Simulation summary

At the HSE06 hybrid DFT level, B_Al-V_N in aluminum nitride (charge 0, spin 1/2, about Cs symmetry, nucleus: Al with 3 N at 1.89 to 1.90 Å, 3.36 Å from the atom with the most spin) (remark: the isotropic part lacks core polarization) shows a ²⁷Al isotropic hyperfine coupling constant of 35.0 MHz and a ²⁷Al anisotropic hyperfine constant b (A∥ = a + 2b) of 4.58 MHz.

According to PBEsol on HSE06 geometries, Cr_Al in α-alumina (charge -2, spin 5/2, about C3 symmetry, nucleus: Al with 6 O at 1.78 to 2.00 Å, 3.85 Å from the atom with the most spin, mean of 3 alike) (remark: the isotropic part lacks core polarization) has a ²⁷Al isotropic hyperfine coupling constant of 2.27 MHz and a ²⁷Al anisotropic hyperfine constant b (A∥ = a + 2b) of 0.33 MHz.